First-principles data

Ge3Si3N8 (R3), neutral N vacancy (next to 3 Si), 28-atom cell, from the pure elements / MACE-MPA-0 (machine-learned potential) / defect formation enthalpy ΔHf: 4.21 eV
3R-CuInO2, neutral indium interstitial, vs. pure elements, 28 atoms/cell / PBEsol / defect formation enthalpy ΔHf: 2.07 eV
Ge5SiN8 (Pm), neutral N vacancy (site 7 of 8), 28-atom cell, from the pure elements / r²SCAN (remark: doubtful: it includes the strain energy of another functional's geometry) / defect formation enthalpy ΔHf: 2.97 eV
ordered GaSe0.25S0.75 (Pm), neutral gallium monovacancy (site 4 of 4), vs. pure elements, 32 atoms/cell / PET-OMat-S (machine-learned potential) / defect formation enthalpy ΔHf: 2.22 eV
BaFeNiAl9 (P-6m2), neutral aluminum interstitial, vs. pure elements, 24 atoms/cell / MACE-MPA-0 (machine-learned potential) / defect formation enthalpy ΔHf: 2.23 eV
ordered W0.5Mo0.5S0.5Se1.5 (P3m1), neutral antisite selenium on the tungsten sublattice, vs. pure elements, 24 atoms/cell / rev-vdW-DF2 / defect formation enthalpy ΔHf: 4.96 eV
NbMo3S8 (Pmm2), neutral antisite niobium on the molybdenum sublattice (site 2 of 3), vs. pure elements, 24 atoms/cell / r²SCAN (remark: doubtful: it includes the strain energy of another functional's geometry) / defect formation enthalpy ΔHf: -0.41 eV
ordered W0.5Mo0.5SSe (P3m1), neutral selenium monovacancy (next to 3 W), vs. pure elements, 24 atoms/cell / LDA (remark: doubtful: it includes the strain energy of another functional's geometry) / defect formation enthalpy ΔHf: 3.09 eV